Simulation summary

Task: estimate the r2SCAN meta-GGA result for Ba5In5Pb (P-6m2).
Answer: density 6.04 g/cm³, energy above competing phases 32 meV/atom, cohesive energy 2.91 eV/atom and states at Fermi level 0.35 per eV per atom

Q: What does r2SCAN+rVV10 give for antifluorite beryllium carbide?
A: The density is 2.48 g/cm³, the energy above competing phases is -297 meV/atom and the cohesive energy is 5.46 eV/atom.
Experimentally, Be2C (Fm-3m) has a density of 2.4 g/cm³ and a cohesive energy of 5.12 eV per atom (cubic, atomization energy from thermochemical data at 298 K).